| Formula | Case | Functional | Remark | Result |
|---|---|---|---|---|
| Co substituting for Al at the coincidence interface of Al-terminated θ-CuAl2(001) with Ti(0001) | 1.08 nm² of interface per solute atom, supercell with 3:15 surface cells, rotation angle 15°, in-plane strains in Ti of 0.1% and -3.6% | r²SCAN | this method missed its lab check; an idealized interface, with no sites tried inside the Ti; the partner has distorted; may depend strongly on the coverage; the host has moments that may be an artifact; the interface was relaxed in a higher electronic state; the conductor would break within itself first; the fracture surfaces are metastable | free-surface minus interface segregation energy per solute atom (Rice-Wang, negative = embrittling), with the solute on the CuAl₂ fracture surface 0.69 eV; change in ideal work of separation per unit area on solute segregation, solute remaining on the CuAl₂ surface 0.10 J/m2 |
| (001)-oriented monoclinic ZrO₂ after surface hydroxylation (7.5 × 10¹⁴ OH/cm² in bridging sites) | N atom (in C8H24N4Ta; bonded to 2 C and Ta, and to Zr of the surface; one of 2 alike) of the adsorbed product of the step O-H* + Ta(NMe2)5 → O-Ta(NMe2)4* + HNMe2, surface concentration Γ = 0.93 nm⁻² | HSE06 ΔSCF on r²SCAN+rVV10 geometries | not checked against measurements; the product may have lower forms | core-level N 1s binding-energy shift relative to N bonded to 2 C and Ta in gaseous Ta(NMe2)5, a mean over 5 such atoms -0.22 eV |
| bare InAs(110) | etch step *AsH2 + *AsH → *As + AsH3(g) (AsH3 forming from AsH2 and a neighbouring AsH; once the site has reacted with 3 HBr), 1.57 nm² cell | rev-vdW-DF2//r²SCAN+rVV10 | not checked against measurements; other bonds change too; the initial surface may have a lower form | ΔE to separated products, best site found 0.19 eV |
| hydroxylated β-Ga₂O₃(010) surface with 5.8 terminal and 5.8 bridging OH groups per nm² | O atom (in CH3O3S; bonded to S, and to Ga of the surface) of the adsorbed product of the step OH* + MeSO3H → O3SMe* + H2O, surface concentration Γ = 0.73 nm⁻² | r²SCAN on r²SCAN+rVV10 geometries | the product may have lower forms | Bader effective charge of oxygen in the ground state -1.37 e; Bader charge on core-ionised O, counting the hole's positive charge -0.79 e; adsorbate Bader electron gain in the core-hole state (overstates charge transfer) 0.18 |
| breaking of the Ti-O bond by HF(aq) in titanium silicate modeled as the cluster TiF₃-OSi(OH)₃ | 3 additional explicit waters, etchant concentration 1 mol/L, via initial coordination of the entering group to the metal | LC-ωPBE-D3(BJ)/SMD//B3LYP-D4 | this method missed its lab check; includes the metal's uptake of water; the metal may hold too few waters; forms with a further bridge, which can be much lower, were left out | Gibbs free energy of the reactant complex relative to the separated reactants at 25 °C -24.8 kJ/mol; relative Gibbs energy of TS1 (Ti-F bond forming and H transfer, 25 °C, separated reactants taken as zero) 2.5 kJ/mol; ΔG(INT1) at 25 °C relative to separated reactants (scissile bond intact, incoming non-water ligand coordinated to the metal) -28.7 kJ/mol; G_rel of intermediate 2 after coordination of a new non-water ligand to the metal and before bond cleavage (25 °C, reference: separated reactants) -44.1 kJ/mol; free energy of the third transition state (Ti-O bond breaking) with respect to the isolated reactants at 25 °C -7.4 kJ/mol; ΔG of the product complex vs. separated reactants (25 °C) -40.3 kJ/mol |
| bare (0001)-oriented cobalt surface | Mo atom (in ClMoO2; bonded to 2 O and Cl, and to Co of the surface) of the adsorbed product of the step MoO2Cl2 → MoO2Cl* + Cl*, surface concentration Γ = 1.19 nm⁻² | r²SCAN ΔSCF on r²SCAN+rVV10 geometries | not checked against measurements; the product may have lower forms; less sure for a transition metal in a compound | vacuum-referenced Mo 3d5/2 binding-energy shift (work function of the adsorbate-free surface added) vs. gas-phase MoO₂Cl₂ (Mo bonded to 2 O and 2 Cl) -5.32 eV; Mo 3d5/2 initial-state CLS (vs. Mo bonded to 2 O and 2 Cl in gas-phase MoO₂Cl₂, adsorbate-free surface work function added) -1.30 eV; final-state (screening) part of the Mo 3d5/2 shift (relative to Mo bonded to 2 O and 2 Cl in gaseous MoO2Cl2, after adding the adsorbate-free surface's work function) -4.02 eV |
| Q³ α-cristobalite SiO₂(101) surface (4.9 SiOH nm⁻²) | band of the skeletal bend at B bonded to two Cl and O (one mode per cell) at the reacting site after the step O-H* + BCl3 → O-BCl2* + HCl, 1.6 nm² per periodic cell | r²SCAN+rVV10 | not checked against measurements; the product may have lower forms; less sure, as it couples to atoms that were held | per-cell infrared absorption intensity for light polarized normal to the surface 0.5 km/mol |
| hydroxylated m-HfO₂(-111) with 2.3 terminal and 2.3 bridging OH per nm² | reaction O-H* + O-SiCl3* → (O)2SiCl2* + HCl (later ligand exchange; following O-H* + SiCl4 → O-SiCl3* + HCl; the grafted Si is bonded to two O of the surface), A_cell = 1.31 nm² | transition-state theory on rev-vdW-DF2//r²SCAN+rVV10 | r2SCAN+rVV10 missed its lab check on barriers; other bonds change too; the forward barrier counts from a state in which a bond has already changed; the products lie above the transition state; the saddle may be that of another motion | lg(k/s⁻¹) from an intermediate at 100 °C -0.7; lg(k/s⁻¹) from an intermediate at 200 °C 2.4; lg(k/s⁻¹) from an intermediate at 300 °C 4.4; lg(k/s⁻¹) from an intermediate at 400 °C 5.8 |